BaAu2GaGe in #67, tin-for-gallium substitution (Sn_{Ga}), 1 out of 6
functional: HSE
substitution energy E_sub: 0.0 eV

KNaLi4Ag2I8 in Cm
functional: HSE
average volume per atom: 38 Å³/atom

ZrMn2P2 in #139
functional: DFT-LDA
remark: doubtful: it includes the strain energy of another functional's geometry
formation energy from the elements: -1.0 eV atom⁻¹

HfVO4 in P21/c, (001) surface, 9.7 Å film
functional: r²SCAN
E_surf: 1.1 J/m^2

VMn2Ga in Fm-3m, (110) surface, 6.1 Å film
functional: r²SCAN
remark: doubtful
magnetization M: 1.2 μB/atom

LaPTe, (010) film, about 8 Å thick (on the ordered crystal's own axes), with S for the outermost Te
functional: HSE
calculated min. direct gap: 0.418 eV

Ag2TeSe4 in Pbam, P substituting for Se (2-fold site), 1 in 16
functional: mBEEF
remark: doubtful: the cells may differ in a second way, such as a distortion that only some of them made, so their differences needn't come from the stated change
D(E) averaged from about 0.4 eV below to about 0.4 eV above EF: 0.384 states/eV per atom

ordered TiPtS1.5Se2.5 in #6, neutral sulfur vacancy (V_{S}) (site 2 of 3), 24-atom supercell, elemental reference states
functional: MACE-MPA-0 (machine-learned potential)
remark: doubtful: it includes the strain energy of another functional's geometry
defect formation energy: 1.4 eV

(010)-oriented YHf5N6 surface in #12, 9.6 Å thick film
functional: r²SCAN
E_surf: 3.2 J/m^2

InGaSe2 in P4/mmm
functional: HSE
D(E) averaged from about 0.4 eV below to about 0.4 eV above EF: 0.343 states/eV per atom

(100)-oriented Al6P5Sb surface in #5, 11.8 Å thick film
functional: r2SCAN+D3(BJ)
calculated min. direct gap: 1.173 eV

MgY2Sn9 in #123, lutetium-for-yttrium substitution (Lu_{Y}), 1 out of 4
functional: r²SCAN
unit cell dimension a: 4.663 Å
lattice parameter c: 14.15 Å
average nearest-neighbor distance at the 12-coordinate dopant site: 3.301 Å
lattice volume change on a per-atom basis: -0.428 %

Hf6B3N2 in #12
functional: r²SCAN
remark: doubtful
average volume per atom: 14 Å³/atom

Zn12In in #12, neutral zinc vacancy (V_{Zn}) (site 3 of 3), 26 atoms/cell
functional: HSE
D(E) averaged from about 0.4 eV below to about 0.4 eV above EF: 0.289 states/eV per atom

V2Pt3 in I4/mmm
functional: HSE12s
D(E) averaged from about 0.4 eV below to about 0.4 eV above EF: 0.521 states/eV per atom

Pb5S3Se2 in C2/m, Br substituting for S (site 1 of 2), 1 in 9
functional: GGA-PBEsol
calculated electronic gap between occupied and empty levels: 0.000 eV

(11-20)-oriented LiBaP surface in #187, 17.5 Å thick film
functional: HSE
CBM depth below vacuum: 1.8 eV

ordered Ba0.875Sr0.125S in #187
functional: MACE-MPA-0 (machine-learned potential)
speed of sound (shear waves, polycrystal): 2.209 km s⁻¹
elastic Debye temperature θD: 228.9 K

B7P4AsSb2 in #8
functional: r²SCAN
unit cell dimension a: 14.77 Å
unit-cell parameter b: 3.369 Å
lattice parameter c: 8.272 Å

(010)-oriented Nb2TiVO8 surface in #44, 10.0 Å thick film
functional: GGA-PBEsol
remark: doubtful: a label or description may not fit the structure that was computed
D(E) averaged from about 0.2 eV below to about 0.2 eV above EF: 0.356 states/eV per atom
spin polarization near the Fermi level: 55.74 %
highest spin moment of any atom: 1.108 μB

YInAl2N4 in #82, neutral indium vacancy (V_{In}), 40 atoms/cell
functional: r2SCAN+rVV10
net μ_spin per cell: 3 μB
highest spin moment of any atom: 0.491 μB

(10-10)-oriented Mg2Cu3P surface in #194, 8.6 Å thick film
functional: r²SCAN
average nearest-neighbor distance: 2.503 Å
z_max − z_min of the slab's atomic positions: 7.269 Å
minimum atomic pair distance r_min: 2.323 Å

YbNiC2 in #38
functional: GGA-PBEsol
remark: doubtful
minimum atomic pair distance r_min: 1.356 Å

Ti3Nb2C2N3 in #139, boron-for-nitrogen substitution (B_{N}) (next to 2 Nb and 4 Ti), 1 out of 15
functional: SevenNet-l3i5 (machine-learned potential)
substitution energy E_sub: 1.6 eV

(010)-oriented CaIr2B2 surface in #70, 9.2 Å thick film
functional: DFT-LDA
D(E) averaged from about 0.2 eV below to about 0.2 eV above EF: 0.413 states/eV per atom

Ni8Ge in I4/mmm, neutral Ni vacancy (next to 2 Ge and 10 Ni), 27-atom cell
functional: r²SCAN
remark: doubtful
net μ_spin per cell: 11.47 μB

(110)-oriented Sc5Ag4Al surface in #123, 7.2 Å thick film
functional: DFT-LDA
remark: doubtful: it includes the strain energy of another functional's geometry
E_surf: 1.4 J/m^2

VTeSe4 in #12
functional: DFT-LDA
remark: doubtful: it includes the strain energy of another functional's geometry
formation energy from the elements: -0.2 eV atom⁻¹

ZnCd3Hg4Te8 in Cm
functional: PET-OMAD-S (machine-learned potential)
Hill-averaged shear modulus GH: 13.07 GPa
Hill-averaged Young's modulus: 35.44 GPa
highest zone-center phonon frequency of the computed cell: 171.7 cm^-1
energy relative to the composition-weighted average of CdHgTe2 and ZnHgTe2 in their P3m1 forms: 0.861 meV per atom
Poisson's ratio (Hill): 0.355
aggregate compressional wave velocity VP: 2.912 km s⁻¹

(11-20)-oriented CoAl3 surface in #164, 8.4 Å thick film
functional: EAM (force field)
E_surf: 1.9 J/m^2

(10-10)-oriented ZrNbMn4 surface in #164, 12.5 Å thick film
functional: PET-OMat-S (machine-learned potential)
E_surf: 2.4 J/m^2

TaIr3 in #166
functional: GGA-PBEsol
formation energy from the elements: -0.7 eV atom⁻¹